DFT results

compound & space group & system & method & remark & result \\
\hline
SrO$_{2}$ & I4/mmm, tetragonal & - & r2SCAN & - & CBM effective mass 0.60 m₀ \\
SnVS$_{4}$ & P2/m, monoclinic & - & LDA & - & V/N 18.7 Å³ per atom \\
VPO$_{3}$ & - & 2D slab, two layers, parallel, O over a deeper O & LDA & doubtful: the cells may be in different spin or electronic states, so their differences needn't come from the stated change & calculated direct gap E$_{g}$,dir 0.484 eV \\
InSe & - & 2D slab, two layers, turned 180°, Se over a hollow & optB86b-vdW & - & ionization potential 5.77 eV \\